With r²SCAN+D3(BJ)-ATM, we obtain for fluorite-type strontium dichloride (+1% biaxial strain in the (001) plane) an orientationally averaged effective hole mass (harmonic average) of 1.062 m_0, an elastic strain energy of 1.475 meV/atom and an avg. in-plane stress (+ = tension) of 0.829 GPa.

With vdW-DF2, we obtain for monoclinic AlGaO₃ (No. 12) (-1% biaxial strain in the (001) plane) an orientationally averaged effective hole mass (harmonic average) of 3.382 m_0.

With LDA+SOC, we obtain for trigonal InN₂Sc (No. 156) (remark: doubtful) an orientationally averaged effective hole mass (harmonic average) of 0.649 m_0.

With r2SCAN meta-GGA, we obtain for hexagonal As₂Mg₄Te (No. 187) an orientationally averaged effective hole mass (harmonic average) of 0.517 m_0.

Calculations on PF5 (P63/mmc) (+2.25% shear strain between [1-100] and [0001]) with PBEsol+D3(BJ) (remark: doubtful) yield an orientationally averaged effective hole mass (harmonic average) of 7.345 m_0.

Calculations on cubic GePtZr (No. 216) with GGA-PBEsol yield an orientationally averaged effective hole mass (harmonic average) of 0.393 m_0, a polycrystalline shear modulus in the Voigt-Reuss-Hill approximation of 64.82 GPa, a VRH-averaged elastic modulus E of 171.2 GPa, an elastic constant C11 of 224.1 GPa and an elastic constant C12 of 127.1 GPa.

With DFT-LDA, we obtain for GeBi2Sb2Te7 (P-3m1) (remark: doubtful: the gap is so narrow that the bands may be inverted) an orientationally averaged effective hole mass (harmonic average) of 0.043 m_0.

Calculations on trigonal MgO₂Zn (No. 156) (-1.5% uniaxial strain along [0001]) with GGA-PBEsol yield an orientationally averaged effective hole mass (harmonic average) of 1.041 m_0, an elastic strain energy of 0.926 meV/atom and a tension-positive uniaxial stress of -1.479 GPa.

With r²SCAN+rVV10, we obtain for 2H-YCuO2 (P63/mmc) (at 3 GPa) (remark: doubtful) an orientationally averaged effective hole mass (harmonic average) of 4.517 m_0.

Calculations on trigonal Al₂O₆ScY (No. 164) (+0.5% biaxial strain in the (10-10) plane) with GGA-PBE yield an orientationally averaged effective hole mass (harmonic average) of 1.208 m_0, an elastic strain energy of 0.433 meV/atom and an avg. in-plane stress (+ = tension) of 1.438 GPa.

Calculations on rhombohedral ferric fluoride (+2.25% shear strain between [11-20] and [1-100]) with GGA-PBEsol (remark: doubtful) yield an orientationally averaged effective hole mass (harmonic average) of 1.329 m_0.

With r2SCAN meta-GGA, we obtain for rhombohedral AlGaO₆Zn₃ (No. 160) an orientationally averaged effective hole mass (harmonic average) of 1.190 m_0.

Calculations on rhombohedral HfO₆SnZn₂ (No. 146) (at 8 GPa) with GGA-PBEsol (remark: doubtful) yield an orientationally averaged effective hole mass (harmonic average) of 2.990 m_0.

Calculations on monoclinic GeO₆Pb₂ (No. 5) with mBJ yield an orientationally averaged effective hole mass (harmonic average) of 2.646 m_0.

Calculations on tetragonal Al₂O₆SnSr (No. 121) with DFT-LDA yield an orientationally averaged effective hole mass (harmonic average) of 1.162 m_0.

With PBEsol+D3(BJ), we obtain for monoclinic Al₂AsP (No. 8) an orientationally averaged effective hole mass (harmonic average) of 0.282 m_0.

Calculations on monoclinic AlIn₅P₆ (No. 8) with r2SCAN meta-GGA yield an orientationally averaged effective hole mass (harmonic average) of 0.212 m_0.

With PBEsol+D3, we obtain for triclinic CdMgO₄Zn₂ (No. 1) an orientationally averaged effective hole mass (harmonic average) of 0.551 m_0 and a configurational energy (Pm ordering taken as zero) of -2.801 meV/atom.

Calculations on monoclinic Ga₄In₄SSe₇ (No. 6) (-1.2% uniaxial strain along [010]) with PBE+D3(BJ) yield an orientationally averaged effective hole mass (harmonic average) of 0.178 m_0, an elastic strain energy of 0.886 meV/atom and a tension-positive uniaxial stress of -0.841 GPa.

With GGA-PBEsol, we obtain for tetragonal hafnium zirconate (No. 115) (+3% uniaxial strain along [110]) (remark: doubtful) an orientationally averaged effective hole mass (harmonic average) of 1.440 m_0.

With rev-vdW-DF2, we obtain for tetragonal MgO₂Pb (No. 99) (remark: doubtful) an orientationally averaged effective hole mass (harmonic average) of 1.232 m_0.

Calculations on hexagonal silicon(IV) oxide (No. 180) (-2.4% uniaxial strain along [1-100]) with PW91 (remark: doubtful) yield an orientationally averaged effective hole mass (harmonic average) of 2.526 m_0.

Calculations on tetragonal CdNa₂Se₄Sn (No. 121) (on the lattice of Na2CdSnTe4) with GGA-PBEsol yield an orientationally averaged effective hole mass (harmonic average) of 0.775 m_0.

Calculations on α-trisilicon tetranitride (No. 159) (+0.75% biaxial strain in the (0001) plane) with GFN1-xTB (tight binding) (remark: doubtful) yield an orientationally averaged effective hole mass (harmonic average) of 2.509 m_0.

Calculations on a two-dimensional structure of Ge₂SSe with GGA-PBE yield an orientationally averaged effective hole mass (harmonic average) of 0.124 m_0.

With r2SCAN meta-GGA, we obtain for monoclinic CuGaSSe (No. 9) (-2.4% biaxial strain in the (100) plane) an orientationally averaged effective hole mass (harmonic average) of 0.324 m_0.

Calculations on monoclinic GeN₄Si₂ (No. 6) with GGA-PBEsol yield an orientationally averaged effective hole mass (harmonic average) of 1.127 m_0.

Calculations on orthorhombic GeO₈Si₃ (No. 65) with r2SCAN meta-GGA yield an orientationally averaged effective hole mass (harmonic average) of 1.267 m_0.

With optB86b-vdW, we obtain for PbSrTi2O6 (Pmm2) (remark: doubtful) an orientationally averaged effective hole mass (harmonic average) of 1.450 m_0.

With GGA-PBE, we obtain for Rh2O3 (R-3c) (+0.75% biaxial strain in the (10-10) plane) an orientationally averaged effective hole mass (harmonic average) of 2.321 m_0, an elastic strain energy of 1.080 meV/atom and an avg. in-plane stress (+ = tension) of 2.264 GPa.

With revPBE, we obtain for orthorhombic Nb₂Pd₃Se₈ (No. 55) (remark: doubtful) an orientationally averaged effective hole mass (harmonic average) of 0.725 m_0.

Calculations on AgYO2 (R-3m) with GGA-PBEsol yield an orientationally averaged effective hole mass (harmonic average) of 1.159 m_0.